Calculated properties

Q: What does r2SCAN+rVV10 give for Asᵢ in zinc-blende ZnTe?
A: The nearest-neighbour distance dNN of As (neighbour: Zn), charge +1 is 2.31 Å, the nearest-neighbour distance dNN of As (neighbour: Zn), charge 0 is 2.34 Å and the nearest-neighbour distance dNN of As (neighbour: Zn), charge -1 is 2.31 Å.